Q: What does r2SCAN give for Rb2CaCl2I2 (space group I4/mmm)?
A: The electron band mass is 0.35 m_0.

Q: What does HSE06 give for FrAgSnCl6 (space group P312)?
A: The electron band mass is 0.87 m_0.

Q: What does LDA give for Na2LaSbS4 (space group P2/m) (remark: doubtful)?
A: The electron band mass is 0.29 m_0.

Task: estimate the LDA result for ordered In0.5Ga0.5S (space group Cm).
Answer: electron band mass 0.33 m_0

Q: What does rVV10 give for ScSbSe3 (space group P21/m)?
A: The electron band mass is 0.66 m_0.

Task: estimate the PBEsol result for LaAgF4 (space group P4/mmm).
Answer: electron band mass 0.56 m_0

Q: What does PBEsol+D3 give for Ca4H7F (space group P-43m)?
A: The electron band mass is 0.50 m_0.

Task: estimate the HSE06 result for Na2SnGeF4Br2 (space group Pm).
Answer: electron band mass 0.71 m_0

Q: What does PBEsol give for CsTlTe (space group P3m1)?
A: The electron band mass is 0.89 m_0.

Task: estimate the LDA result for magnesium telluride (space group Cmc21).
Answer: electron band mass 0.16 m_0

Task: estimate the r2SCAN+D3(BJ) result for Sn2PtS6 (space group C2/m).
Answer: electron band mass 0.46 m_0

Q: What does HSE06+D3 give for a sheet of AlOCl (space group Pca21) (1 layer)?
A: The electron band mass is 0.50 m_0.

Q: What does PBEsol give for La2Sc2N2O3 (space group Cm)?
A: The electron band mass is 1.15 m_0.

Q: What does rVV10 give for an atomically thin sheet of tungstyl chloride (space group Cc) (1 layer)?
A: The electron band mass is 0.52 m_0.

Q: What does BLYP give for ordered ZnSe0.6Te0.4 (space group R3m)?
A: The electron band mass is 0.08 m_0.

Q: What does rVV10 give for SbSeCl (space group C2/m)?
A: The electron band mass is 0.30 m_0.

Task: estimate the HISS result for YAgS2 (space group P-421m).
Answer: electron band mass 0.54 m_0

Task: estimate the PBEsol result for Sr4Po3S (space group Pm-3m).
Answer: electron band mass 0.33 m_0

Task: estimate the PBEsol result for ZnGa2S2Te2 (space group P1).
Answer: electron band mass 0.15 m_0

Task: estimate the BEEF-vdW result for Cs2KRbMg2Cd2Sb4 (space group Fmm2) (remark: doubtful: the gap is so narrow that the bands may be inverted).
Answer: electron band mass 0.12 m_0

Q: What does MS-PBEl give for Cs2AsF5 (space group I4mm)?
A: The electron band mass is 1.77 m_0.

Q: What does r2SCAN+D3(BJ) give for a sheet of NbOBr2 (space group P-1) (2 layers)?
A: The electron band mass is 0.64 m_0.

Task: estimate the r2SCAN+rVV10 result for ordered Ga0.2Al0.8N (space group Immm).
Answer: electron band mass 0.55 m_0

Q: What does r2SCAN give for Na2AgTl3S6 (space group C2/m)?
A: The electron band mass is 0.57 m_0.

Task: estimate the HSE06 result for Zr2Pd2InBi (space group I-42d) (remark: doubtful).
Answer: electron band mass 0.44 m_0

Task: estimate the r2SCAN result for HfSnGe2O8 (space group Imm2).
Answer: electron band mass 0.29 m_0

Q: What does PBEsol give for Ba2SrCaO4 (space group P4/mmm)?
A: The electron band mass is 0.52 m_0.

Q: What does r2SCAN+SOC give for Rb2ZrCl4Br2 (space group C2/m) (remark: doubtful)?
A: The electron band mass is 1.95 m_0.

Q: What does HSE12s give for Mo2S3Te (space group C2/m) (remark: doubtful)?
A: The electron band mass is 0.76 m_0.

Task: estimate the HISS result for Cd4ZnSSe4 (space group R3m).
Answer: electron band mass 0.14 m_0

Q: What does PBEsol give for BeMgGe2N4 (space group Ama2)?
A: The electron band mass is 0.24 m_0.

Q: What does r2SCAN give for Rb2LiCrI6 (space group P-3m1) (remark: doubtful)?
A: The electron band mass is 1.10 m_0.